Simulation summary

hybrid DFT (HSE06) run on LaMg₃(CN₂)₂F₅ (space group #8) finished: energy of formation = -2.1 eV/atom
r2SCAN+U run on LiMn₂P₅O₁₆ (space group #7) finished: bulk modulus = 52 GPa
DFT (r2SCAN) run on LiMgSb (space group #186) finished: net moment = 0.0 μB/atom
r2SCAN+rVV10 run on CaFe5As3 (space group P21/m) finished: energy of formation = -0.3 eV/atom
DFT (r2SCAN) run on ordered Sr₀.₅Ca₀.₅CO₃ (space group #26), (011) slab finished: surface energy = 0.6 J/m2
r2SCAN+U run on phenakite-type lithium molybdate finished: shear modulus = 18 GPa, Young's modulus = 49 GPa
hybrid DFT (HSE06) run on BiAlS3 (space group P21/m) finished: calculated band gap = 1.9 eV
DFT (r2SCAN) run on Ni₅GaAs (space group #123), (001) slab, NM calculation finished: work function = 5.2 eV
DFT (r2SCAN) run on 3R-cuprous aluminate finished: energy of formation = -2.3 eV/atom
r2SCAN+rVV10 run on Bi₄GeTe₇ (space group #164), (101̄3) slab finished: surface energy = 0.4 J/m2
r2SCAN+DMFT at 600 K run on Gd3MoO7 (space group P212121) finished: magnetic ions' share of the states at the poorer edge of the gap by DMFT, taken as 0 if there is no gap or a wide band sets it = 72 %
DFT (r2SCAN) run on Fe₃GaSi₂ (space group #191) finished: shear modulus = 97 GPa, Young's modulus = 240 GPa